Compound	Symmetry	Case	Method	Remark	Result
Mg₂SnGeP₄	No. 82	substitutional cobalt on the tin site	r²SCAN, against HSE06's band edges	-	defect donor level below the conduction band edge 1.70 eV; defect acceptor level above the valence band edge 0.78 eV; trap depth of the deepest defect level, relative to the nearest band edge 0.98 eV; defect emission peak energy 1.17 eV; classical capture barrier 2.71 eV
MgV₂O₆	No. 12	substitutional silicon on the vanadium site	r²SCAN, against HSE06's band edges	-	defect donor level below the conduction band edge 3.05 eV; trap depth of the deepest defect level, relative to the nearest band edge 1.83 eV; defect acceptor level above the valence band edge 1.83 eV; classical capture barrier 0.33 eV; acceptor-related emission peak energy 1.24 eV
Zn₂SiO₄ phase IV	-	substitutional nickel on the silicon site	r²SCAN, against HSE06's band edges	-	defect donor level below the conduction band edge 3.67 eV; defect acceptor level above the valence band edge 2.16 eV; trap depth of the deepest defect level, relative to the nearest band edge 2.16 eV
antifluorite Mg₂Si	-	carbon interstitial	r²SCAN, against HSE06's band edges	-	defect donor level below the conduction band edge 0.28 eV; defect acceptor level above the valence band edge 0.36 eV; trap depth of the deepest defect level, relative to the nearest band edge 0.28 eV
CdI2-type SiS₂	No. 164	magnesium interstitial	a hydrogen-like model (on r²SCAN+rVV10's band mass)	a hydrogen-like estimate	defect donor level below the conduction band edge 0.06 eV; trap depth of the deepest defect level, relative to the nearest band edge 0.23 eV
beta-PbO	Pbcm	K on Pb's site	r²SCAN+rVV10, against HSE06's band edges	-	defect donor level below the conduction band edge 2.46 eV; defect acceptor level above the valence band edge 0.52 eV; trap depth of the deepest defect level, relative to the nearest band edge 0.52 eV; defect emission peak energy 1.56 eV; classical capture barrier 0.70 eV
Ca₂Hf₃O₈	No. 12	lithium interstitial	r²SCAN, against HSE06's band edges	-	defect donor level below the conduction band edge 0.62 eV; trap depth of the deepest defect level, relative to the nearest band edge 0.62 eV
high-temperature BaGeO₃	-	magnesium interstitial	r²SCAN, against HSE06's band edges	-	defect donor level below the conduction band edge 1.17 eV; trap depth of the deepest defect level, relative to the nearest band edge 1.17 eV
stannite Cu2ZnSiTe4	I-42m	interstitial Ga	r²SCAN+rVV10, against HSE06's band edges	-	defect donor level below the conduction band edge 0.02 eV; trap depth of the deepest defect level, relative to the nearest band edge 0.02 eV
Ca₄Ta₆O₁₉	No. 197	zinc interstitial	r²SCAN, against HSE06's band edges	-	defect donor level below the conduction band edge 0.39 eV; trap depth of the deepest defect level, relative to the nearest band edge 0.39 eV
Al₂CO	No. 166	substitutional iron on the aluminum site	r²SCAN, against HSE06's band edges	-	defect donor level below the conduction band edge 1.30 eV; defect acceptor level above the valence band edge 1.27 eV; trap depth of the deepest defect level, relative to the nearest band edge 0.49 eV
perovskite YGaO₃	-	fluorine interstitial	r²SCAN, against HSE06's band edges	-	defect donor level below the conduction band edge 3.28 eV; defect acceptor level above the valence band edge 2.53 eV; trap depth of the deepest defect level, relative to the nearest band edge 2.53 eV
SnSe5	C2/m	interstitial F	r²SCAN+rVV10, against HSE06's band edges	-	defect donor level below the conduction band edge 0.16 eV; defect acceptor level above the valence band edge 0.61 eV; trap depth of the deepest defect level, relative to the nearest band edge 0.16 eV
CdIn₄As₄Se	No. 160	beryllium interstitial	a hydrogen-like model (on r²SCAN+rVV10's band mass)	a hydrogen-like estimate	defect donor level below the conduction band edge 0.00 eV; trap depth of the deepest defect level, relative to the nearest band edge 0.02 eV
chalcopyrite MgGeP₂	-	substitutional rhodium on the germanium site	r²SCAN, against HSE06's band edges	-	defect donor level below the conduction band edge 1.29 eV; defect acceptor level above the valence band edge 1.31 eV; trap depth of the deepest defect level, relative to the nearest band edge 0.82 eV; defect emission peak energy 1.06 eV; classical capture barrier 1.23 eV
HfO2	Pca21	interstitial As	r²SCAN, against HSE06's band edges	-	defect donor level below the conduction band edge 2.48 eV; defect acceptor level above the valence band edge 3.61 eV; trap depth of the deepest defect level, relative to the nearest band edge 2.97 eV
In₃AlP₄	No. 215	hydrogen interstitial	r²SCAN, against HSE06's band edges	-	defect donor level below the conduction band edge 0.71 eV; trap depth of the deepest defect level, relative to the nearest band edge 0.71 eV; defect acceptor level above the valence band edge 1.30 eV; formation energy of interstitial H⁺ with the Fermi level at the valence band maximum 0.74 eV
2H-SiC	-	substitutional iron on the silicon site	r²SCAN, against HSE06's band edges	-	defect donor level below the conduction band edge 2.29 eV; defect acceptor level above the valence band edge 1.39 eV; trap depth of the deepest defect level, relative to the nearest band edge 1.39 eV
Ca₄GeN₄	No. 14	cobalt interstitial	r²SCAN, against HSE06's band edges	-	defect donor level below the conduction band edge 0.22 eV; trap depth of the deepest defect level, relative to the nearest band edge 0.78 eV
Sn₃GeO₈	No. 71	interstitial oxygen	r²SCAN, against HSE06's band edges	-	defect donor level below the conduction band edge 2.07 eV; trap depth of the deepest defect level, relative to the nearest band edge 0.80 eV
SnNbO₄	No. 8	hydrogen interstitial	r²SCAN, against HSE06's band edges	-	defect donor level below the conduction band edge 0.36 eV; trap depth of the deepest defect level, relative to the nearest band edge 0.36 eV; defect acceptor level above the valence band edge 1.62 eV; formation energy of interstitial H⁺ with the Fermi level at the valence band maximum -0.24 eV
beta-TaON	-	carbon interstitial	r²SCAN, against HSE06's band edges	-	defect donor level below the conduction band edge 1.25 eV; trap depth of the deepest defect level, relative to the nearest band edge 1.45 eV
low-pressure Mg₃BN₃	-	aluminum interstitial	a hydrogen-like model (on r²SCAN's band mass)	a hydrogen-like estimate	defect donor level below the conduction band edge 0.07 eV
Ag₂Al₂SeS₃	No. 5	substitutional palladium on the aluminum site	r²SCAN, against HSE06's band edges	-	defect donor level below the conduction band edge 2.28 eV; defect acceptor level above the valence band edge 1.37 eV; trap depth of the deepest defect level, relative to the nearest band edge 1.37 eV
Cd₅TeSe₄	No. 156	zinc interstitial	a hydrogen-like model (on r²SCAN+rVV10's band mass)	a hydrogen-like estimate	defect donor level below the conduction band edge 0.02 eV; trap depth of the deepest defect level, relative to the nearest band edge 0.07 eV
2H-WS₂	-	substitutional technetium on the tungsten site	r²SCAN+rVV10, against HSE06's band edges	-	defect donor level below the conduction band edge 0.70 eV; trap depth of the deepest defect level, relative to the nearest band edge 0.70 eV
Mg₃Se₂S	No. 9	substitutional copper on the magnesium site	r²SCAN+rVV10, against HSE06's band edges	-	defect donor level below the conduction band edge 3.30 eV; defect acceptor level above the valence band edge 1.69 eV; trap depth of the deepest defect level, relative to the nearest band edge 1.69 eV
AgHgPO₄	No. 43	substitutional thallium on the mercury site	r²SCAN, against HSE06's band edges	-	defect donor level below the conduction band edge 0.84 eV; defect acceptor level above the valence band edge 1.04 eV; trap depth of the deepest defect level, relative to the nearest band edge 0.84 eV
Y₃AlO₆	No. 36	zinc interstitial	r²SCAN, against HSE06's band edges	-	defect donor level below the conduction band edge 1.96 eV; trap depth of the deepest defect level, relative to the nearest band edge 2.13 eV
SiSeS	No. 14	sodium interstitial	r²SCAN+rVV10, against HSE06's band edges	-	defect donor level below the conduction band edge 0.94 eV; trap depth of the deepest defect level, relative to the nearest band edge 0.94 eV
CuHg₂BSe₄	No. 82	zinc interstitial	a hydrogen-like model (on r²SCAN's band mass)	a hydrogen-like estimate	defect donor level below the conduction band edge 0.00 eV; trap depth of the deepest defect level, relative to the nearest band edge 0.01 eV
ZrSi₂O₆	No. 15	sodium interstitial	r²SCAN, against HSE06's band edges	-	defect donor level below the conduction band edge 1.63 eV; trap depth of the deepest defect level, relative to the nearest band edge 1.63 eV